Computed values

formula	space group	system	method	remark	result
N_O in amorphous In-Ga-Zn-O (In:Ga:Zn = 2:1:2)	-	per-site values, averaged	DFT-r2SCAN	a learned potential made the glass; not checked against measurements, and a related check on crystals missed	transition level above valence band (+1/-1) 0.74 eV
ZnSe	-	Sn atom occupying a Se lattice site (SnSe), optimal growth conditions for doping, Sn at 0 eV and Se at -1.7 eV on a chemical-potential scale where the pure elements are 0	r2SCAN with HSE06 band edges	not checked against measurements	formation energy with Fermi level at valence band top (charge +2) 1.09 eV; formation energy with Fermi level at valence band top (charge +1) 1.49 eV; formation energy with Fermi level at valence band top (charge 0) 2.41 eV; formation energy with Fermi level at valence band top (charge -2) 6.42 eV; formation energy with Fermi level in mid gap 2.41 eV
gas-phase electron–AlHI2 collision process yielding the AlI2⁺ fragment ion, a neutral H atom and 2 free electrons	-	-	CCSD(T)//ωB97X-D3(BJ)	not checked against measurements	thermochemical threshold energy at 0 K 10.56 eV
amorphous Al2O3 with 7.2 OH/nm²	-	GeH4 adsorbed, 1.11 nm² supercell, gas pressure 10 Pa	transition-state theory on HSE06-D3(BJ)//r2SCAN+rVV10	not checked against measurements; includes a surface proton's move; one patch of a glass that a learned potential made; the slab has a lower form	log10 of the equilibrium fractional coverage by the intact molecule, ignoring reactions (250 °C) -6.4
the gas-phase reaction Ga(SiMe3)Cl2 → GaCl2 + SiMe3	-	-	ωB97M(2)//PBE0-D3(BJ)	not checked against measurements	bond dissociation enthalpy at 298 K 309.0 kJ/mol
cubic Ta	Im-3m	self-supporting film (orientation (110), thickness 0.7 nm), 3 monolayers, 300 K, transport along [001]	PBEsol on rescaled r2SCAN geometries	not checked against measurements	ballistic conductance per width (Fermi level shifted by -0.2 eV) 15.8 G₀/nm; ballistic conductance per width (Fermi level shifted by -0.1 eV) 16.4 G₀/nm; ballistic conductance per width (Fermi level shifted by +0.1 eV) 16.7 G₀/nm; ballistic conductance per width (Fermi level shifted by +0.2 eV) 15.5 G₀/nm
gas-phase reaction Pt(CH3)2(CO)2 → Pt(CO)2 + C2H6	-	-	ωB97M(2)//PBE0-D3(BJ)	the same calculation in ωB97M-V missed its lab check on main-group barriers	activation enthalpy at 298 K (one step) 191.8 kJ/mol
monoclinic OsSi2	C2/m	relaxed using the r2SCAN functional, b the shortest axis and a the longest	r2SCAN + SOC + Boltzmann transport with a constant mean free path	not checked against measurements; it has a gap, or nearly one, in some functional, so may be no metal	transverse orbital magnetoresistance Δρ/ρ (averaged over three axes, with field times mean free path at 100 T nm) 2.0 %; transverse orbital magnetoresistance Δρ/ρ (averaged over three axes, with field times mean free path at 1000 T nm) 110 %; longitudinal orbital magnetoresistance Δρ/ρ (averaged over three axes, with field times mean free path at 100 T nm) 0.63 %; longitudinal orbital magnetoresistance Δρ/ρ (averaged over three axes, with field times mean free path at 1000 T nm) 12 %
α-quartz SiO2	P3_221	C atom occupying an O lattice site (CO), charge 0, spin 1, about C1 symmetry, nucleus: O with 2 Si at 1.61 to 1.62 Å, 2.73 Å from the atom with the most spin	DFT-HSE06	-	isotropic ¹⁷O hyperfine coupling a -12.3 MHz; axial ¹⁷O hyperfine coupling b (A∥ = a + 2b) -2.12 MHz; quadrupole coupling eQVzz/h of ¹⁷O -5.11 MHz; field-gradient asymmetry η 0.19; net spin on the atom (in its Voronoi cell) 0.033 electrons; net s spin on the atom (in its PAW sphere) 0.003 electrons
Mo replacing Co at the Σ11 (113)[1-10] STGB in fluorite-structure CoSi2	-	energetically preferred site, 0.94 nm² of boundary area per solute atom	DFT-r2SCAN	-	shortest Mo-Si distance from the solute 2.48 Å; shortest Mo-Co distance from the solute 2.80 Å; Hirshfeld magnetic moment of the Mo solute 0.00 μB; Voronoi volume of the Mo solute 13.9 Å³
adsorbed COH on the Si-terminated (011) surface of MnP-type RhSi (axis convention b < a < c)	-	-	rev-vdW-DF2	-	shortest bond from adsorbate C to surface Si 1.84 Å; shortest bond from adsorbate C to surface Rh 1.97 Å; C-O bond length within the adsorbate 1.31 Å; O-H bond length within the adsorbate 0.99 Å
amorphous In-Ga-Zn-O (In:Ga:Zn = 2:1:3)	-	Zn atom (bonded to 4 O; 3.49 Å from the defect) at interstitial H (charge +1; as a hydroxyl; nearest metals In at 2.3 Å, Zn at 2.5 Å, In at 2.6 Å, Zn at 3.0 Å and In at 3.1 Å)	LAK on r2SCAN geometries	such values missed their lab check; a learned potential made the glass	quadrupole coupling C_Q of ⁶⁷Zn 34.6 MHz
β-Si3N4	P6_3/m	Al atom occupying a Si lattice site adjacent to a C atom occupying a N lattice site (AlSi–CN), charge +1, spin 1/2, on the N site with 3 Si at a mean 1.73 Å, about C1 symmetry, nucleus: Si with 4 N at 1.70 to 1.90 Å, 2.72 Å from the atom with the most spin	DFT-HSE06	the isotropic part lacks core polarization	principal ²⁹Si hyperfine value (smallest in size) -13.1 MHz; principal ²⁹Si hyperfine value (middle in size) -13.3 MHz; principal ²⁹Si hyperfine value (largest in size) -19.0 MHz
loss of the CF3C(O)CC(CF3)O ligand from adsorbed Ir(CF3C(O)CC(CF3)O)(CO)2, giving Ir(CO)2* + CF3C(O)CC(CF3)O*, on Ir(211)	-	-	optB88-vdW//rev-vdW-DF2	the same calculation in rev-vdW-DF2 missed its lab check	activation barrier from the adsorbed reactant 0.06 eV
Mo2N (fcc metal with ordered N in half of its octahedral holes)(001) / bcc W(110) junction	-	lower crystal first, 3:8 ratio of surface cells, max. strain 2.7%, 8° between close-packed directions of adjacent crystals	DFT-r2SCAN	this method missed its lab check; an idealized interface; it has moments that may be an artifact	work of adhesion (between the lower Mo2N and the upper W) 4.05 J/m²
the transition state of the gas-phase reaction Ru(C2H5)Cp(CO)2 + SiCl(OSiH3)3 → RuCpCl(CO)2 + Si(OSiH3)3(CH2CH3)	-	singlet path, step 2 of 2; second reactant: a molecular model of a chloride; surface modeled: silica	ωB97X-D3(BJ)	-	magnitude of the imaginary frequency 98 cm-1; total Hirshfeld charge on the first reactant's atoms 0.51 e
adsorption system of BCl3 on hydroxylated ZrO2(-111) (monoclinic phase), 4.5 bridging OH nm^-2	-	coverage 0.75 × 10¹⁴ cm⁻², molecular state	r2SCAN+rVV10	a bond of the surface opens	shortest bond from adsorbate Cl to surface Zr 2.88 Å; shortest bond from adsorbate B to surface O 1.40 Å; shortest hydrogen bond (O-H···Cl, from the surface's H to the acceptor) 2.30 Å; largest change in B-Cl bond length on adsorption 0.191 Å
H–Si(100)(2×1) with one Si–H bond per dimer atom	-	band of the scissor of CH2 bonded to C and N (mixed with the antisymmetric deformation of CH3 bonded to C; antisymmetric deformation of CH3 bonded to N; 2 modes per cell) at the reacting site after the step Si-H* + Hf(NEtMe)4 → Si-Hf(NEtMe)3* + HNEtMe, cell area 1.2 nm²	rev-vdW-DF2	the product may have lower forms	harmonic wavenumber (intensity-weighted mean) 1442 cm-1
amorphous In-Ga-Zn-O (In:Ga:Zn = 10:1:1)	-	Ga atom (bonded to 4 O; 3.64 Å from the defect) at an O vacancy holding one H (charge -1; as H on metal; the missing O was bonded to 3 In; nearest metals In at 2.1 Å, In at 2.1 Å, In at 3.1 Å, In at 3.6 Å and Ga at 3.7 Å)	HSE06 on r2SCAN geometries	such values missed their lab check; a learned potential made the glass; it may ionize in a larger cell; metals trap two of the electrons, and in HSE06 such forms are almost never as stable as charge +1; includes a lasting rearrangement of the glass; the sign means little, as η is near 1	quadrupole coupling C_Q of ⁷¹Ga -6.1 MHz
bare anatase TiO2(001)	-	etch step CF4(g) → CF3 (on 1 O and 1 Ti) + F (on 1 Ti) (CF4 breaking its C-F bond), 1.28 nm² cell	ωB97M-V//r2SCAN+rVV10	not checked against measurements; a higher saddle may lie on the way; the saddle covers only a later part of the step	activation barrier (from the adsorbed state) 1.88 eV; transition-state energy (relative to the separated reactants) 1.63 eV; overall barrier (largest rise from any state to a later one) 1.88 eV
Ru(0001) (clean surface)	-	ordered monolayer of the phosphonic acid C11H26NO3P (R-PO(OH)2 → RPO3H* + ½ H2, R = 11-aminoundecyl)	BEEF-vdW on rev-vdW-DF2 geometries	not checked against measurements; a small difference, which magnifies errors	reaction energy per added molecule (on going from 3.17 to 3.97 per nm², negative if favourable) -2.1 eV; reaction energy per added molecule (on going from 3.97 to 4.54 per nm², negative if favourable) -1.4 eV
Mo(CO)2(ads) on Si-terminated MoSi2(112), tetragonal phase	-	-	rev-vdW-DF2	this method missed its lab check	formation energy (against Mo(s), CH4(g), H2O(g) and H2(g)) 2.27 eV
Na in place of Pb at the 180° domain wall on (100) in tetragonal PbTiO3	-	with a and b clamped to SrTiO3, charge -1, defect at (0, 0, 0) of the non-polar parent's cell, one defect per 65 Å² of wall, wall moving held flat	HSE06 on r2SCAN+rVV10 geometries	not checked against measurements; uncorrected for its images' field, which can attract the wall; may not be converged with the cell's length	barrier for the wall to step through the defect (easier direction) 0.334 eV; barrier for the wall to step through the defect (harder direction) 0.447 eV; highest overall climb for the wall to pass the defect (easier direction) 0.528 eV; highest overall climb for the wall to pass the defect (harder direction) 0.529 eV
amorphous oxide of In and Ga in the atomic ratio 1:2	-	Ga atom (bonded to 4 O at 1.81 to 1.89 Å) (the 2nd highest in coupling of 3 such), non-defective cell, melt-quench realization 2	DFT-r2SCAN	such values missed their lab check; a learned potential made the glass	quadrupole coupling C_Q of ⁷¹Ga -15.3 MHz; field-gradient asymmetry η 0.53